DFT results

compound	case	functional	remark	result
Ni(111) with adsorbed CH₃CH₂CH₂C	-	optB88-vdW//rev-vdW-DF2	the same calculation in rev-vdW-DF2 missed its lab check	ΔEf [CH₄(g)/H₂(g) reference] 2.33 eV
interstitial O in non-crystalline Ga-Zn oxide of metal ratio Ga:Zn = 1:1	at a site where it rests at charge 0 as a peroxide ion, with O bonded to Zn at 2.10 Å, Ga at 2.25 Å, Ga at 2.27 Å, Zn at 2.34 Å, and O bonded to Zn at 1.98 Å, Zn at 2.06 Å, Zn at 2.06 Å, Fermi level at the conduction band minimum, against ½O2	HSE06 (relaxed in HSE06)	a learned potential made the glass; not checked against measurements, and a related check on crystals missed; one site in one model	E_form, charge state 0 1.24 eV; E_form, charge state -2 -1.78 eV
CH2CH2OH adsorbed on Ru(0001) precovered with 1.9 (EtCp) per nm²	1.59 nm² cell	rev-vdW-DF2	this method missed its lab check on clean surfaces	formation energy E_f with respect to gaseous CH₄, H₂O and H₂ 1.41 eV
Cl_O in amorphous In-Ga-Zn-O (In:Ga:Zn = 5:1:6)	oxygen position formerly bound to gallium (1.87 Å) and zinc (2.02, 2.10, 2.14 Å), electron chemical potential at the CBM, atomic references ½Cl₂ and ½O₂	HSE06 (relaxed in HSE06)	a learned potential made the glass; not checked against measurements; one site in one model; may include the glass's own relaxation	E_form, charge state +1 1.10 eV; E_form, charge state -1 2.74 eV
CH₂CHCHCH adsorbed on the N/Ti termination of TiN(100)	-	optB88-vdW//rev-vdW-DF2	the same calculation in rev-vdW-DF2 missed its lab check	ΔEf [CH₄(g)/H₂(g) reference] 4.67 eV
N_O defect in amorphous InGaZnO₄ with a low mass density of 5.53 g cm⁻³	site: O, original bonds: In 2.13/2.16/2.22/2.34 Å, Fermi level: CBM, reference states: ½N₂ and ½O₂	r2SCAN	a learned potential made the glass; not checked against measurements, and a related check on crystals missed; a single hole may be bound too weakly; one site in one model	E_form, charge state 0 4.70 eV
N_O in amorphous In-Ga-Zn-O (In:Ga:Zn = 1:3:2)	O site originally coordinated by three Ga (1.86, 1.87, 2.19 Å) and one In (2.30 Å), EF at the CBM, referenced to ½N₂ and ½O₂	DD-PBE0	a learned potential made the glass; not checked against measurements, and a related check on crystals missed; one site in one model; includes a lasting rearrangement of the glass	E_form, charge state +1 6.19 eV
fluorine substituting for oxygen in amorphous indium gallium oxide with In:Ga = 2:1	O site, d(O–Ga) = 1.87, 1.92 Å and d(O–In) = 2.24 Å in the pristine structure, EF = E_CBM, chemical potentials from ½F₂ and ½O₂	HSE06 (relaxed in HSE06)	a learned potential made the glass; not checked against measurements; one site in one model; may include the glass's own relaxation	E_form, charge state +1 -1.41 eV
Si-terminated hexagonal MoSi₂(10-11) with adsorbed PH	-	RPBE//rev-vdW-DF2	the same calculation in rev-vdW-DF2 missed its lab check	ΔEf [PH₃(g)/H₂(g) reference] -0.56 eV
SiH2N(C(CH3)(NCH3))(CH3) adsorbed on Co/Si-terminated CoSi(100)	-	optB88-vdW//rev-vdW-DF2	the same calculation in rev-vdW-DF2 missed its lab check	formation energy referenced to gas-phase CH₄, NH₃, SiH₄ and H₂ 1.52 eV
Rh(211) with adsorbed CFCO	-	optB88-vdW//rev-vdW-DF2	the same calculation in rev-vdW-DF2 missed its lab check	formation energy referenced to gas-phase H₂O, CH₄, HF and H₂ 2.72 eV
tmm adsorbed on Cu(111)	tmm: trimethylenemethane	optB88-vdW//rev-vdW-DF2	the same calculation in rev-vdW-DF2 missed its lab check	ΔEf [CH₄(g)/H₂(g) reference] 3.98 eV
Cp adsorbed on Si-terminated ZrSi2(021) (axes c < a < b)	-	RPBE//rev-vdW-DF2	the same calculation in rev-vdW-DF2 missed its lab check	ΔEf [CH₄(g)/H₂(g) reference] 6.56 eV
O interstitial in 10:1:1 (In:Ga:Zn) amorphous In-Ga-Zn oxide	at a site where it rests at charge 0 as a peroxide ion, with O bonded to Ga at 1.86 Å, In at 2.40 Å, and O bonded to Zn at 2.19 Å, In at 2.20 Å, In at 2.22 Å, Fermi level at the conduction band minimum, against ½O2	r2SCAN	a learned potential made the glass; not checked against measurements, and a related check on crystals missed; a single hole may be bound too weakly; one site in one model	E_form, charge state -1 -0.18 eV
adsorbed CH₃CH₂CH on ε-TaN(10-11) (N termination)	-	rev-vdW-DF2	this method missed its lab check	ΔEf [CH₄(g)/H₂(g) reference] 1.06 eV
near-interfacial C-site Si in the SiO₂/4H-SiC(11-20) system	3.7 Å into the 4H-SiC from interface 2, at a site bonded to 4 Si, Fermi level at the VBM of 4H-SiC, against Si and graphite	HISS	one site in one model; includes a wider rearrangement of the stack; not converged with the cell's size; its depth differs with its charge; not checked against measurements	E_form(q = +4) -1.70 eV; E_form(q = +3) -0.66 eV; E_form(q = +2) 0.45 eV
F_O in amorphous In-Ga-Zn-O (In:Ga:Zn = 2:3:1)	at an O site with original Ga–O bonds of 1.86 and 2.06 Å and In–O bonds of 2.20 and 2.23 Å, EF at the CBM, referenced to ½F₂ and ½O₂	HSE06 (relaxed in HSE06)	a learned potential made the glass; not checked against measurements; one site in one model	E_form, charge state +1 0.12 eV
V_O near the a-Al₂O₃/a-InGa₃Zn₂O₈ interface	mixed Ga/Zn coordination (2 Ga, 1 Zn), 3.9 Å inside a-InGa₃Zn₂O₈ from interface 2, EF at the top of the a-InGa₃Zn₂O₈ valence band, μ set by molecular O₂	HSE06	one site in one model; not checked against measurements	E_form(q = +1) 1.74 eV; E_form(q = 0) 3.71 eV
SiCl₂OCH₃ adsorbed on the Si-terminated TaSi₂(10-12) surface	-	optB88-vdW//rev-vdW-DF2	the same calculation in rev-vdW-DF2 missed its lab check	formation energy against CH₄(g), H₂O(g), SiH₄(g), HCl(g) and H₂(g) -2.81 eV
O vacancy in the vicinity of the a-InGaZnO₄/a-SiO₂ interface (model no. 2)	with the Fermi level at the a-InGaZnO₄ VBM and O₂ molecules as reference state, 0.4 Å into a-SiO₂ from interface 1, bonds to 2 indium and 1 silicon	HISS	one site in one model; includes a wider rearrangement of the stack; not checked against measurements	E_form(q = +2) -0.14 eV; E_form(q = +1) 2.12 eV; E_form(q = 0) 4.08 eV
SiHI2 adsorbed on Si-terminated CoSi2(111)	-	rev-vdW-DF2	this method missed its lab check; some starts fell apart, so it may be short-lived	formation energy E_f with respect to gaseous HI, SiH₄ and H₂ -2.69 eV
Al(N(CH₃)₂)(CH₃O)/Al₃Ta(110) (Al-terminated)	-	optB88-vdW//rev-vdW-DF2	the same calculation in rev-vdW-DF2 missed its lab check	formation energy (reference states: Al(s), CH₄(g), NH₃(g), H₂O(g), H₂(g)) 0.01 eV
nitrogen substituting for oxygen in amorphous gallium zinc oxide with Ga:Zn = 2:1	at an O site with original Ga–O bonds of 1.85 and 2.03 Å and Zn–O bonds of 2.12 and 2.15 Å, EF at the CBM, referenced to ½N₂ and ½O₂	HSE06	a learned potential made the glass; not checked against measurements, and a related check on crystals missed; one site in one model; includes a lasting rearrangement of the glass	E_form, charge state +1 5.72 eV
NH₂ adsorbed on Ir(111) already carrying 7.8 O adatoms per square nanometre	in-plane cell area 1.03 nm²	r²SCAN+rVV10//rev-vdW-DF2	the same calculation in rev-vdW-DF2 missed its lab check on clean surfaces	ΔEf [NH₃(g)/H₂(g) reference] 0.28 eV; shift in adsorption energy vs. the clean surface (positive if weaker) 0.88 eV
Al(acac)(CH3) adsorbed on Mo(111)	acac: acetylacetonate	optB88-vdW//rev-vdW-DF2	the same calculation in rev-vdW-DF2 missed its lab check	formation energy (reference phases: Al(s), CH₄(g), H₂O(g), H₂(g)) 0.72 eV
Mo((CH3)3CN)2(N(CH3)2)N adsorbed on Mo/N-terminated β-Mo2N(001)	-	r²SCAN+rVV10//rev-vdW-DF2	the same calculation in rev-vdW-DF2 missed its lab check; the program warned about an electronic state	formation energy (reference phases: Mo(s), CH₄(g), NH₃(g), H₂(g)) 4.43 eV
Al(CH3CH(CH2)CH3)(Me-amd) adsorbed on Al/Co-terminated CoAl(110)	Me-amd: N,N'-dimethylacetamidinate	rev-vdW-DF2	this method missed its lab check	formation energy (reference phases: Al(s), CH₄(g), NH₃(g), H₂(g)) 3.81 eV
chlorine substituting for oxygen in amorphous indium gallium oxide with In:Ga = 1:1	O site, d(O–Ga) = 1.84, 1.86 Å and d(O–In) = 2.08 Å in the pristine structure, EF = E_CBM, chemical potentials from ½Cl₂ and ½O₂	r2SCAN	a learned potential made the glass; not checked against measurements; one site in one model; in a larger cell the conduction band may take its electrons; the ion has left its site, so it's more like an interstitial near a neutral vacancy	E_form, charge state -1 4.24 eV
interstitial H near the interface of SiO2 on the polar faces of GaN	2.2 Å into the GaN from interface 2, the N face, (000-1), of GaN against SiO2, bonded to 1 N at charge +1, bonded to 3 Ga at charge -1, Fermi level at the VBM of GaN, against H2 molecules	HSE06	one site in one model; not checked against measurements	E_form(q = +1) -1.53 eV; E_form(q = 0) 2.90 eV; E_form(q = -1) 4.58 eV
CH3N(CH)CHCHN(CH2)CH2 adsorbed on Ni-terminated δ-Ni2Si(100) (axes b < a < c)	-	optB88-vdW//rev-vdW-DF2	the same calculation in rev-vdW-DF2 missed its lab check	formation energy E_f with respect to gaseous CH₄, NH₃ and H₂ 6.66 eV
HCO adsorbed on the Si-terminated Mo₃Si(110) surface	-	RPBE//rev-vdW-DF2	the same calculation in rev-vdW-DF2 missed its lab check	formation energy E_f with respect to gaseous CH₄, H₂O and H₂ 2.18 eV
Ru(chd) adsorbed on Al-terminated RuAl(100)	chd: 1,3-cyclohexadiene	optB88-vdW//rev-vdW-DF2	the same calculation in rev-vdW-DF2 missed its lab check	formation energy with Ru(s), CH₄(g) and H₂(g) as reference states 5.32 eV